Simulation summary

Compound  Symmetry  Case  Theory  Remark  Result
amorphous oxide with a metal composition of In:Ga:Zn = 2:1:3  -  O atom (bonded to 4 Zn; 3.23 Å from the defect) at an O vacancy with one H 3.6 Å away (charge -1; as H on metal; the missing O was bonded to 1 In, 2 Ga and 1 Zn; the metals nearest to the vacant site are Ga at 1.3 Å, In at 1.7 Å, Zn at 2.7 Å, Ga at 3.1 Å and Zn at 3.3 Å)  r²SCAN  not checked against measurements; a learned potential made the glass; metals trap two of the electrons, and in HSE06 such forms are almost never as stable as charge +1; without the cell's charged background, about 0.2 eV higher per unit of positive charge; with the core hole its sign may differ  initial-state oxygen 1s core-electron binding energy minus its mean value in the film without defects -0.06 eV; defect-induced initial-state shift in the O 1s binding energy of the same atom -0.04 eV
non-polar orthorhombic HfO2 (space group Pbcn) doped with 12.5 cat.% Al and charge-balanced by oxygen vacancies on 3.12% of oxygen sites  -  film constrained in plane to the (001) net of the polar phase, biaxially strained by 0%, own lowest-energy orientation, alloy modeled by one Hf28Al4O62 SQS  HSE06 on r²SCAN+rVV10 geometries  not checked against measurements  calculated energy gap (counting any defect levels) 5.66 eV
m-phase HfO2 (P21/c), Sr dopant at 3.12% of cation sites, O vacancies at 1.56% (charge-compensating) and 3.12% (uncompensated) of O sites  -  zero pressure, one Hf31SrO61 SQS  DFT-LDA  not checked against measurements  shortest pseudocubic lattice parameter 5.046 Å; intermediate pseudocubic lattice parameter 5.151 Å; longest pseudocubic lattice constant 5.203 Å
amorphous indium-zinc oxide (1:2 In:Zn)  -  Zn atom (bonded to 5 O; to 6 O without the defect; 3.41 Å from the defect) at interstitial H (charge -1; as a hydroxyl; nearest metals Zn at 2.2 Å, Zn at 2.4 Å, Zn at 2.5 Å, Zn at 2.5 Å and Zn at 2.6 Å)  r²SCAN  such values missed their lab check; a learned potential made the glass; it may ionize in a larger cell; metals trap two of the electrons, and in HSE06 such forms are almost never as stable as charge +1; includes a lasting rearrangement of the glass  ⁶⁷Zn NMR quadrupolar coupling parameter C_Q 18.2 MHz; electric field gradient asymmetry parameter 0.86
Co interstitial in a-Ta2O5  -  Fermi energy at midgap  r²SCAN  not checked against measurements; a learned potential made the glass  lowest-energy charge state 2 e
SF6 on unpassivated GaAs(110)  -  molecular adsorption, coverage 0.74 nm⁻²  r²SCAN+rVV10  at best metastable, as a reacted form is lower in r2SCAN+rVV10  E_def(surface) 0.00 eV; energy cost of distorting the adsorbate from its free geometry to its adsorbed geometry 0.01 eV; interaction energy of the deformed adsorbate and surface -0.29 eV; nonlocal correlation contribution to the adsorption energy (dispersion) -0.21 eV
SiH3OC(CF3)(CHC(CF3)(O)) adsorbed on Rh(100)  -  -  rev-vdW-DF2  some starts fell apart, so it may be short-lived  shortest O–Rh bond length between adsorbate and surface 2.03 Å; shortest C–Rh bond length between adsorbate and surface 2.07 Å; longest O-C bond length in the adsorbate 1.41 Å; r_max(C–C), adsorbate-internal bonds 1.53 Å; O-Si bond length of the adsorbed species 1.73 Å; longest Si-H bond length in the adsorbate 1.49 Å
C-type Y2O3  -  Co(Y) center, yttrium site having 6 oxygen neighbours, mean distance 2.28 Å, excess of spin-up over spin-down worth 6 μB at charge +2 and 5 μB at charge +1, charge +1 relaxed to a metastable form  DD-r²SCAN  the same atoms are lower as another defect; the spin is unsure  ΔQ (+2/+1) 2.71 amu^½ Å; maximum atomic displacement between charge states +2 and +1 0.16 Å
reaction Ni(tmeda)Cl2* → Ni(tmeda)Cl* + Cl* on Al/Ni-terminated NiAl(110) precovered with 6.1 Cl per nm²  -  1.64 nm² cell, tmeda: tetramethylethylenediamine  harmonic transition-state theory on rev-vdW-DF2  this method missed its lab check on clean surfaces' barriers; the barrier may be too high, as the path starts above the reactants' lowest state; the layer rearranges into a higher form than its reference, and a lower one may exist; the search may have missed a lower arrangement of the layer; any barrier to entering the layer is left out; no saddle was found on the path; may be too fast, as any rise to the separated fragments isn't counted  log10 γ (reaction probability per gas-phase collision with the surface, no blocking by the layer, 300 °C) 0.0
Ti2N (titanium nitride)  P42/mnm  anti-rutile-type structure, in shear on (010) along [001], other stresses relaxed  GGA-PBEsol  the same calculation in r2SCAN missed its lab check  ideal shear strength (first maximum of the true stress) 21.1 GPa
layered hexagonal AlN co-doped with 16.7 cat% Mg and 16.7 cat% Zr, held flat  -  epitaxially strained to the (0001) plane of the wurtzite phase at +1% biaxial strain, single Al32Mg8Zr8N48 SQS  r²SCAN+rVV10  not checked against measurements  cell length a 3.275 Å; unit-cell parameter c 4.491 Å
diamond cubic Si  Fd-3m  Au(Si)–Fe(i), charge +1, spin 1, about Cs symmetry, nucleus: Si with 3 Si at 2.36 to 2.38 Å, 1 Au at 2.49 Å and 1 Fe at 2.57 Å, 2.57 Å from the atom with the most spin, mean of 2 alike  PBEsol on HSE06 geometries  another electronic state than HSE06's; may be spin-contaminated  Voronoi spin population of the atom -0.008 electrons
amorphous oxide with a metal composition of In:Ga:Zn = 5:1:3  -  O atom (bonded to 3 In; 3.31 Å from the defect) at an O vacancy with one H 2.5 Å away (charge -1; as H on metal; the missing O was bonded to 3 In and 1 Zn; the metals nearest to the vacant site are In at 1.6 Å, In at 1.8 Å, Zn at 2.7 Å, In at 2.7 Å and In at 3.3 Å)  LAK on r²SCAN geometries  such values missed their lab check; a learned potential made the glass; metals trap two of the electrons, and in HSE06 such forms are almost never as stable as charge +1  ¹⁷O C_Q 4.06 MHz
Zn-doped 4H-SiC (P6₃mc, 1.3×10²¹ cm⁻³, 2.78% of Si sites substituted)  -  neutral dopants periodically arranged on hexagonal sites (4 C neighbors, symmetry 3m), undoped lattice constants from r2SCAN, SOC omitted  r²SCAN  not checked against measurements; another form is close in energy, and other methods may prefer it; the valence band edge is ill-defined  calculated average minority-spin in-gap impurity band energy relative to the VBM 0.44 eV; calculated bottom of the dopant-induced minority-spin band in the bandgap, referenced to the top of the valence band 0.23 eV; calculated energy from the top of the valence band to the top of the minority-spin impurity band within the bandgap 0.73 eV; degree of filling of the minority-spin dopant band in the forbidden gap 5 %; proportion of the impurity-induced minority-spin gap states residing on zinc 17 %; in-gap IB weight on the NN atoms of Zn (minority spin, ↓) 40 %
intermetallic Al3Sc  Pm-3m  Cu3Au-type (L1_2) structure, compressive loading along [100], other stress components fully relaxed  r²SCAN  -  small-strain Young's modulus 193 GPa
wurtzite ZnO  P63mc  Li(Zn)–Li(Zn), charge -1, spin 1/2, about C1 symmetry, nucleus: Zn with 4 O at 1.93 to 1.99 Å, 3.55 Å from the atom with the most spin  HSE  the isotropic part lacks core polarization  ⁶⁷Zn isotropic hyperfine interaction A_iso -1.75 MHz; Zn-67 anisotropic HFCC A_dip (A∥ = A_iso + 2A_dip) -0.10 MHz
bare Cu(111)  -  Br atom (bonded to 3 Cu of the surface; one of 2 alike) of reacted GaBr3 (split into BrGa (on Cu) and 2 × Br (on Cu)), coverage 1.14 per nm²  r²SCAN ΔSCF on r²SCAN+rVV10 geometries  not checked against measurements; other products may be lower  ΔBE(Br 3d5/2) vs. Br bonded to Ga in GaBr3(g) (adsorbate-free surface work function Φ added) -2.83 eV; Br 3d5/2 BE shift, initial-state part (adsorbate-free surface WF added, reference: Br bonded to Ga in gas-phase GaBr3) 0.02 eV; Br 3d5/2 BE shift due to final-state effects, referenced to Br bound to Ga in GaBr3 vapor (WF of the adsorbate-free surface added to the BE) -2.85 eV
clean (001) face of TiSi2 in the C54 structure  -  Cl atom (in Cl2MoO; bonded to Mo, and to Ti of the surface; Cl-Mo 2.41 Å, Cl-surface Ti 2.46 Å) of reacted MoOCl4 (split into Cl2Mo (on Si and Ti), O (on Si and Ti) and 2 × Cl (on Ti)), 0.64 nm⁻² coverage  r²SCAN ΔSCF on r²SCAN+rVV10 geometries  not checked against measurements; the thin slab distorts; the surface is metastable, as it has a lower form; other products may be lower  ΔBE(Cl 2p3/2) vs. Cl bonded to Mo in MoOCl4(g) (adsorbate-free surface work function Φ added) -3.05 eV; Cl 2p3/2 BE shift, initial-state part (adsorbate-free surface WF added, reference: Cl bonded to Mo in gas-phase MoOCl4) -0.99 eV; Cl 2p3/2 BE shift due to final-state effects, referenced to Cl bound to Mo in MoOCl4 vapor (WF of the adsorbate-free surface added to the BE) -2.06 eV
monoclinic HfO2  P21/c  La on Hf's site next to Lu on Hf's site, charge -1, spin 1/2, about C1 symmetry, nucleus: Hf with 7 O at 2.04 to 2.22 Å, 3.03 Å from the atom with the most spin  r²SCAN on HSE06 geometries  this charge is never the stable one  Voronoi spin population of the atom -0.005 electrons
vitreous Zn2SiO4  -  reaction Si-O + CH3OH → Si-OCH3 + H-O of one molecule with one Si-O bond, at a 1.66 Å scissile bond chosen as representative, where the attacked silicon has 4 O ligands and the leaving oxygen binds 2 Si and 1 Zn at 120° and 121° to the bond  transition-state theory on r²SCAN+rVV10  not checked against measurements; a learned potential made the glass; other bonds change too; the search is unsure in glasses with a metal; includes the molecule's move from another atom, where it may react more easily; a higher saddle may lie on the way; no tunnelling or back reaction  log10(k/s⁻¹) at 400 °C, with the molecule already next to the bond 8.0; log10(k/s⁻¹) at 900 °C, with the molecule already next to the bond 10.3
VC (vanadium carbide)  Fm-3m  [100] tensile deformation with full transverse and shear relaxation  GGA-PBEsol  past the first instability in r2SCAN  true tensile stress σ at ε = 5% 25.0 GPa; true tensile stress σ at ε = 7.5% 32.7 GPa; true tensile stress σ at ε = 10% 38.0 GPa; true tensile stress σ at ε = 12.5% 41.2 GPa; true tensile stress σ at ε = 15% 42.7 GPa; true tensile stress σ at ε = 17.5% 43.0 GPa
amorphous In-Zn oxide (In:Zn = 5:1)  -  O atom (neighbours In at 2.07 Å (which has 5 O), In at 2.07 Å (6 O), In at 2.26 Å (6 O), In at 2.48 Å (6 O); 2.74 Å from the defect) at an O vacancy (charge +2; the missing O was bonded to 1 In and 2 Zn; nearest metals In at 2.2 Å, Zn at 2.3 Å, Zn at 2.5 Å, In at 3.2 Å and In at 3.7 Å)  LAK ΔSCF on r²SCAN geometries  not checked against measurements; a learned potential made the glass; without the cell's charged background, about 0.2 eV higher per unit of positive charge  E_B(O 1s) − ⟨E_B(O 1s, defect-free film)⟩ 0.26 eV
reaction Ru(Me-amd)2(CO)2* + H* → Ru(Me-amd)(CO)2* + HMe-amd* on Ru(0001)  -  HMe-amd: N,N'-dimethylacetamidine, Me-amd: N,N'-dimethylacetamidinate  harmonic transition-state theory on rev-vdW-DF2  this method missed its lab check on barriers; the saddle is only one stage's, and another may be higher; the barrier may be far too high, as the path may not begin at the reactant's lowest pose; DFT didn't follow the whole path  common logarithm of the rate constant of the forward reaction in s⁻¹ per site, at 200 °C and unit coverages -3.9; common logarithm of the rate constant of the forward reaction in s⁻¹ per site, at 300 °C and unit coverages -0.5; common logarithm of the rate constant of the forward reaction in s⁻¹ per site, at 400 °C and unit coverages 1.9
amorphous indium-gallium oxide (2:1 In:Ga)  -  In atom (bonded to 5 O; to 6 O without the defect; 3.12 Å from the defect) at two interstitial H from a split H2 (charge 0; as one H on metal and a hydroxyl; the metals nearest to either H are In at 1.7 Å, Ga at 2.5 Å, In at 2.7 Å, In at 2.8 Å and In at 3.0 Å)  r²SCAN  not checked against measurements; a learned potential made the glass; with the core hole its sign may differ  initial-state indium 1s core-electron binding energy minus its mean value in the film without defects 0.43 eV; defect-induced initial-state shift in the In 1s binding energy of the same atom -0.02 eV